DFT results

| Compound | Space group | Case | measured | Theory | Result |
|---|---|---|---|---|---|
| As1 Hg1 Sb1 Sr2 | Cmc21 | +1% biaxial strain in the (001) plane, other dimensions held | - | HSE06 | calculated min. direct gap 0.424 eV; strain energy 1.812 meV/atom; average in-plane stress (tensile positive) 0.982 GPa |
| Pb3Sb2O8 | C2/m | - | - | HLE17 | calculated min. direct gap 2.563 eV |
| α-AgGaO2 | R-3m | - | AgGaO2 (β, cristobalite structure, Pna21): band gap 2.18 eV | LDA | calculated min. direct gap 1.852 eV |
| PbBe3S3Se | Pmm2 | - | - | HSE06 | calculated min. direct gap 1.728 eV |